| Compound | Case | Method | Remark | Result |
|---|---|---|---|---|
| glassy InGaZnO4 | Ga atom (neighbours O at 1.81, 1.85 and 1.87 Å; nearest metal Ga at 3.10 Å; 1.8 Å from the defect) with the most spin in its sphere at an O vacancy (charge +1; the missing O was bonded to 1 In, 1 Ga and 2 Zn; nearest metals Ga at 1.8 Å, Zn at 2.1 Å, Zn at 2.1 Å, In at 2.7 Å and In at 3.2 Å) | r2SCAN | not checked against measurements; a learned potential made the glass; this method's Ga and In couplings were 30 to 70% too small in two measured radicals; the isotropic part lacks core polarization; this form is never the stable one in HSE06 | ⁶⁹Ga isotropic HFC constant 1215 MHz; principal ⁶⁹Ga hyperfine coupling constant of smallest magnitude 1160 MHz; ⁶⁹Ga hyperfine coupling A_yy (intermediate-magnitude principal value) 1163 MHz; principal ⁶⁹Ga HFCC (largest in magnitude) 1322 MHz |
| amorphous SiO2 with 4.1 OH per nm² | reaction O-H* + HfCl4 → O-HfCl3* + HCl at a full inhibitor layer of pivalic acid (bound by tBuCOOH + OH* → C5H9O2* + H2O; 2.8 per nm²), 1.45 nm² cell | r2SCAN+rVV10 | one patch of a glass that a learned potential made; the slab has a lower form | TS bond length of the reacting H–Cl pair 1.38 Å; TS bond length of the reacting Hf–O pair 2.09 Å; TS bond length of the reacting O–H pair 1.51 Å; TS bond length of the reacting Hf–Cl pair 2.72 Å |
| amorphous HfO2 with 6.7 OH per nm² | Mo(CO)6 adsorbed, 1.19 nm² cell | r2SCAN+rVV10 | one patch of a glass that a learned potential made | minimum O(molecule)–H(surface) distance 2.15 Å; Q_Bader(adsorbate) -0.03 e |
| zinc-blende silicon carbide | N interstitial (N_i), 3C host, spin-1/2 center with charge 0, roughly C_2v symmetric | PBEsol on HSE06 geometries | - | net unpaired spin on all carbon atoms combined 0.79 electrons; net unpaired spin on all nitrogen atoms combined 0.07 electrons; net unpaired spin on all silicon atoms combined 0.14 electrons |
| reaction CO* → C* + O* on Al-terminated θ-CuAl2(001) precovered with 10.9 O per nm² | surface cell area 1.46 nm² | RPBE//rev-vdW-DF2 | the surface itself rearranges; the layer rearranges into a higher form than its reference, and a lower one may exist; an adsorbed state may be short-lived; the layer has a lower arrangement that the search missed; the saddle has no imaginary mode on a rigid slab; may include a further rebuilding of the surface; the saddle is mainly another motion than the bond's breaking | E_a from the adsorbed reactant 0.63 eV |
| the aqueous cleavage of the Si-C bond of SiF3-CH3 (a cluster model of a low-k organosilicate) by F⁻ | 1 further explicit water, etchant at 1 mol/L, associative path | ωB97M-V/SMD//B3LYP-D4 | this method missed its lab check; the vibrations don't confirm a saddle; with so few waters the separated reactants lie too high, so the etchant seems too reactive | relative electronic energy of TS2 (Si–O bond forming, separated reactants = 0) -62.0 kJ/mol |
| interstitial Cu in amorphous GeS2 | charge state q = +1, arithmetic mean over cells | HSE06 on r2SCAN geometries | not checked against measurements; a learned potential made the glass; the guest binds to a flaw of the glass in some cells | effective migration barrier over 10 Å, measured from the lowest site 0.73 eV |
| gas-phase reaction ReCp(CO)3 → ReCp(CO)2 + CO | - | PBE0-D3(BJ) | not checked against measurements | BDE_298 304.7 kJ/mol; reaction entropy change at 298 K, 1 bar 150 J/(mol K) |